Q: What does hybrid DFT (HSE06) give for FePdP in P4/nmm?
A: The mean density of states in a window of roughly ±0.2 eV centred on E_F is 0.483 states/eV per atom.

Q: What does HISS give for the (001) face of V-W compound V2W5 in C2/m (slab thickness = 20.6 Å)?
A: The mean density of states in a window of roughly ±0.2 eV centred on E_F is 0.448 states/eV per atom.

Q: What does SOGGA give for the (100) face of tungsten vanadium oxide (WV2O6) in P42/mnm (slab thickness = 9.3 Å)?
A: The mean density of states in a window of roughly ±0.2 eV centred on E_F is 0.517 states/eV per atom, the DOS spin polarization near E_F is 53.22 % and the maximum site-projected spin moment is 1.530 μB.

Q: What does DFT-LDA give for the Sc-Pd-Zn-Ga compound Sc4PdZnGa2 in R-3m?
A: The mean density of states in a window of roughly ±0.2 eV centred on E_F is 0.611 states/eV per atom.

Q: What does hybrid DFT (HSE06) give for the (100) face of Mg-Hf-Zn compound MgHfZn in P4/nmm (slab thickness = 9.6 Å)?
A: The mean density of states in a window of roughly ±0.2 eV centred on E_F is 0.459 states/eV per atom.

Task: estimate the hybrid DFT (HSE06) result for the (110) surface of Ta2Ru3IrAl2 in P4mm (8.7 Å film).
Answer: mean density of states in a window of roughly ±0.2 eV centred on E_F 0.327 states/eV per atom

Q: What does BEEF-vdW give for the (010) surface of Fe4Co in Fmmm (7.9 Å film)?
A: The mean density of states in a window of roughly ±0.2 eV centred on E_F is 0.883 states/eV per atom, the DOS spin polarization near E_F is -57.71 % and the maximum site-projected spin moment is 2.776 μB.

Q: What does N12 give for the La-Rh-Au compound La2Rh2Au in P4/mbm?
A: The mean density of states in a window of roughly ±0.2 eV centred on E_F is 0.657 states/eV per atom.

Q: What does rev-vdW-DF2 give for the (110) face of Rh-Cu-Al compound Rh2CuAl in Fm-3m (slab thickness = 4.2 Å) (remark: doubtful)?
A: The mean density of states in a window of roughly ±0.2 eV centred on E_F is 1.203 states/eV per atom.

Q: What does r2SCAN+SOC give for the (110) face of Ca-Pd-Au compound Ca2PdAu in Fm-3m (slab thickness = 7.5 Å) (remark: doubtful)?
A: The mean density of states in a window of roughly ±0.2 eV centred on E_F is 0.446 states/eV per atom.

Task: estimate the DFT (r2SCAN) result for the (111) face of Rh-In compound RhIn2 in Fm-3m (slab thickness = 3.6 Å) (remark: doubtful).
Answer: mean density of states in a window of roughly ±0.2 eV centred on E_F 0.601 states/eV per atom

Task: estimate the r2SCAN+SOC result for the (110) surface of Pd2Ag2Al in I4/mmm (6.1 Å film) (remark: doubtful).
Answer: mean density of states in a window of roughly ±0.2 eV centred on E_F 0.256 states/eV per atom